Calculated properties

Formula & Symmetry & Theory & Optical absorption per unit volume of a small spherical particle in water between 400 and 700 nm [μm²/μm³] & Optical absorption per unit volume of a small spherical particle in water between 700 and 1350 nm [μm²/μm³] \\
\hline
LaRuRhSi2 & I-4m2 & r2SCAN & 17 & 7.3 \\
LaRuSb2 & P4/nmm & r2SCAN+rVV10 & 19 & 6.7 \\
Pr2BiO2 & I4/mmm & r2SCAN & 12 & 22 \\
Mg4Ir2SnSi & P-6m2 & r2SCAN & 19 & 5.0 \\
Sr2Ga2Sn3 & C2/m & r2SCAN & 11 & 3.9 \\
Au4GaSn2Sb & P2/m & r2SCAN & 7.6 & 1.7 \\
Sc2Pt3Si5 & Ibam & r2SCAN & 12 & 4.7 \\
HoVB4 & Pbam & r2SCAN & 14 & 5.0 \\
SrRh4In2Ge4 & I-42m & r2SCAN & 9.7 & 2.5 \\
Pd5GaBi & P4/mmm & r2SCAN & 16 & 3.1 \\
GdPdCd & P-62m & r2SCAN & 22 & 6.4 \\
ordered Mg2.5Zn2.5Rh & C2/m & r2SCAN & 17 & 5.7 \\